Compound  Case  Functional  Remark  Result
bare W(110)  tetrakis(dimethylamido)molybdenum adsorbed on a full inhibitor layer of (dimethylamino)trimethylsilane (bound by SiMe3(NMe2) → SiC5H14N* + ½ H2; 2.0 per nm²), less one molecule per cell,, 1.48 nm² cell  transition-state theory on optB88-vdW//r²SCAN+rVV10  not checked against measurements; with estimated vibrations  Arrhenius activation energy of molecular desorption (250 °C) 2.69 eV; log10 of the rate constant of molecular desorption in s⁻¹ (150 °C) -8.9; log10 of the rate constant of molecular desorption in s⁻¹ (250 °C) -2.8; log10 of the rate constant of molecular desorption in s⁻¹ (350 °C) 1.4
amorphous In-Ga-Zn oxide (In:Ga:Zn = 10:1:1)  In atom (bonded to 5 O; to 6 O without the defect; 2.64 Å from the defect) at an O vacancy (charge 0; the missing O was bonded to 3 In; nearest metals In at 1.5 Å, In at 1.9 Å, In at 2.6 Å, In at 3.0 Å and In at 3.5 Å)  r²SCAN  not checked against measurements; a learned potential made the glass; with the core hole its sign may differ  initial-state In 1s binding-energy shift (relative to its element's mean in the defect-free film) 0.16 eV; initial-state In 1s binding-energy shift (relative to the same atom without the defect) 0.27 eV
amorphous InGaZnO4 of low density (5.24 g/cm³)  Ga atom (bonded to 5 O; 3.96 Å from the defect) at an O vacancy (charge 0; the missing O was bonded to 1 In, 1 Ga and 1 Zn; nearest metals Ga at 1.5 Å, In at 1.9 Å, Zn at 3.0 Å, Zn at 3.4 Å and Zn at 3.7 Å)  LAK on r²SCAN geometries  such values missed their lab check; a learned potential made the glass  quadrupole coupling C_Q of ⁷¹Ga -21.1 MHz
amorphous Al2O3 with 7.2 F atoms/nm²  surface Al atom (bonded to 2 F and 3 O; 1.5 Å below the surface's top heavy atom)  r²SCAN on r²SCAN+rVV10 geometries  one small patch, and a learned potential made the glass; the surface is metastable, as it has a lower form  Bader charge of Al (ground state) 2.52 e; Bader charge of Al (with the core hole, counting its charge) 2.98 e
isolated neutral In–La atom pair  ΔE = E_pair − ΣE_atom, lowest electronic state identified  scalar-relativistic ωB97M-V  not checked against measurements  interaction energy (2.4 Å apart) 0.355 eV; interaction energy (2.6 Å apart) -0.518 eV; interaction energy (2.8 Å apart) -1.005 eV
clean Cu(111)  ordered monolayer of the phosphonic acid C2H7O3P (R-PO(OH)2 → RPO3H* + ½ H2, R = ethyl), molecules packed at 3.64 per nm², 1 to a cell  rev-vdW-DF2  this kind of calculation missed its lab check  monolayer thickness (from the uncoated surface's top atom to the molecules', not counting H) 4.5 Å
substitutional Al on Si sites at the (011) twin boundary of MnP-type NiSi  on a Si site at a distance of 2.0 Å from the grain boundary plane, 1 solute atom per 0.66 nm² of boundary  r²SCAN  not checked against measurements  segregation energy from a substitutional site in bulk NiSi (negative if bound) 0.13 eV
gas-phase InHFCl fragmenting into InHF and atomic chlorine  -  B2GP-PLYP-D3(BJ)//ωB97X-D3(BJ)  not checked against measurements  bond dissociation energy at 0 K 3.85 eV